Computed values

compound  space group  functional  result
PbYCuO₃  Cmcm  r²SCAN  mean Bader charge (Pb) 1.27 e; mean Bader charge (Y) 2.22 e; mean Bader charge (Cu) 0.51 e; mean Bader charge (O) -1.33 e
Ti₈MnGa₂  Immm  r²SCAN  volume 16.2 Å³ per atom
Y2MnCrO6  P21/c  r2SCAN+U  field gradient Vzz (Y) -7.71 ×10²¹ V/m²; field gradient's asymmetry (Y) 0.21; field gradient Vzz (Mn) -5.24 ×10²¹ V/m²; field gradient's asymmetry (Mn) 0.99; quadrupole coupling size (Mn) 41.8 MHz; highest NQR line (Mn) 11.1 MHz
RbTaOBr₂Cl₂  C2  r2SCAN+rVV10  mean Bader charge (Rb) 0.85 e; mean Bader charge (Ta) 2.68 e; mean Bader charge (O) -1.15 e; mean Bader charge (Br) -0.55 e; mean Bader charge (Cl) -0.64 e
UCo₂P₂  P4/nmm  r²SCAN  mean Bader charge (U) 1.64 e; mean Bader charge (Co) -0.07 e; mean Bader charge (P) -0.74 e
Mg3Ni7As4  C2/m  r²SCAN  colour CIELAB (L*) 75; colour CIELAB (a*) 1; colour CIELAB (b*) 2; colour CIELAB (C*) 3
RbBi(SO4)2  R-3  r²SCAN  distance to the next valence band 0.31 eV
Sr6YGa(BO3)6  R-3  HSE06  computed band gap 6.53 eV
PdPt2B  Cmcm  r²SCAN  volume 13.4 Å³ per atom
SrNiRuO6  C2  HSE06  sizes of the largest moments within atomic spheres (Ru) 1.00 μB; sizes of the largest moments within atomic spheres (O) 0.16 μB
Sr₂Rh₂Zn  Immm  r²SCAN  nearest neighbours (Rh–Zn) 2.56 Å; nearest neighbours (Sr–Rh) 3.12 Å
KLiCe₂Se₄  Cmcm  r2SCAN+rVV10  formation energy -1.96 eV per atom
Mg₂Pt₃Ge  R-3m  HSE06  computed band gap with spin-orbit coupling 0.00 eV
Nd₂Ir₃Ge₅  Ibam  r²SCAN  interband ε2 (3 eV) 14; interband ε2 (5 eV) 11
Cu₂PdAsSe₄  I-4  r²SCAN  mean Bader basin volume (Cu) 14.9 Å³; mean Bader basin volume (Pd) 21.6 Å³; mean Bader basin volume (As) 20.6 Å³; mean Bader basin volume (Se) 26.2 Å³
TaRhGe  P-6m2  r²SCAN  states at the Fermi level per eV per atom of its element (Ta 5d) 0.34; states at the Fermi level per eV per atom of its element (Rh 4d) 0.17; states at the Fermi level per eV per atom of its element (Ge 4s) 0.010; states at the Fermi level per eV per atom of its element (Ge 4p) 0.067
type-d potassium copper fluoride  -  r2SCAN+U  field gradient Vzz (K) -0.09 ×10²¹ V/m²; field gradient's asymmetry (K) 0.00; quadrupole coupling size (K) 0.132 MHz; highest NQR line (K) 0.066 MHz; field gradient Vzz (Cu) -21.9 ×10²¹ V/m²; field gradient's asymmetry (Cu) 0.56
InGaAl2Br8  P-3m1  r2SCAN+rVV10  electron effective mass 0.53 electron masses
KHgCoCl5  C2/c  r2SCAN+U+rVV10  computed least direct gap 2.60 eV; computed band gap with spin-orbit coupling 2.36 eV
Li2MnSnO4  I-4m2  r2SCAN+U  nearest neighbours (Sn–O) 2.02 Å; nearest neighbours (Li–O) 2.10 Å; nearest neighbours (Mn–O) 2.13 Å
MgAl₂B₂₈  Cm  r2SCAN + SOC  valence spin splitting 0.00 meV; conduction spin splitting 0.00 meV
CaSb2Te4  R-3m  r2SCAN+rVV10  band centre from the valence band top (filled shells, Te 5p) -2.54 eV
CsBaFe₂Br₈  P1  r2SCAN+U+rVV10  electron mass (along b) 15 m_e
SrCaZnAsP  Cmc2₁  r²SCAN  electrons per atom (filled shells, P 3p) 4.9; band centre from the valence band top (filled shells, P 3p) -1.95 eV